Computed values

Q: What does LDA give for TiVCo6N2 in Fm-3m (remark: doubtful: it includes the strain energy of another functional's geometry)?
A: The enthalpy of mixing ΔH_mix from the Pm-3m end members VCo3N and TiCo3N is 0.205 meV/atom.